Calculated properties

DFT-r2SCAN run on LaFeAsO (space group No. 129) finished: shear modulus = 46 GPa, Young's modulus = 116 GPa
DFT-r2SCAN run on olivine-type Mg2SnS4 finished: shear modulus = 29 GPa, Young's modulus = 73 GPa
DFT-r2SCAN run on SnSi2O6 (space group No. 15) finished: shear modulus = 66 GPa, Young's modulus = 165 GPa
DFT-r2SCAN run on ordered TaW2.5Mo2.5 (space group No. 12) finished: shear modulus = 131 GPa, Young's modulus = 341 GPa
DFT-r2SCAN run on HfTaAl6 (space group No. 123) finished: shear modulus = 107 GPa, Young's modulus = 251 GPa
r2SCAN+rVV10 run on SrHg2In2 (space group No. 139) finished: shear modulus = 21 GPa, Young's modulus = 55 GPa
r2SCAN+rVV10 run on Zr3SiN (space group No. 63) finished: shear modulus = 105 GPa, Young's modulus = 262 GPa
DFT-r2SCAN run on Er3Sb2Se (space group No. 71) finished: shear modulus = 46 GPa, Young's modulus = 114 GPa
DFT-r2SCAN run on breithauptite (NiSb) finished: shear modulus = 59 GPa, Young's modulus = 153 GPa
DFT-r2SCAN run on V36MoRh17C18 (space group No. 187) finished: shear modulus = 107 GPa, Young's modulus = 282 GPa
DFT-r2SCAN run on Y15ScAu16 (space group No. 225) finished: shear modulus = 34 GPa, Young's modulus = 92 GPa
DFT-r2SCAN run on YTi4N6 (space group No. 63) finished: shear modulus = 159 GPa, Young's modulus = 391 GPa
r2SCAN+U run on CeAgP4O12 (space group No. 14) finished: shear modulus = 30 GPa, Young's modulus = 74 GPa
DFT-r2SCAN run on TaRu2Be (space group No. 225) finished: shear modulus = 85 GPa, Young's modulus = 229 GPa
DFT-r2SCAN run on Na3CuO2 (space group No. 136) finished: shear modulus = 17 GPa, Young's modulus = 46 GPa
r2SCAN+rVV10 run on Ag16Sn7MoTe16Se8 (space group Pm) finished: shear modulus = 11 GPa, Young's modulus = 31 GPa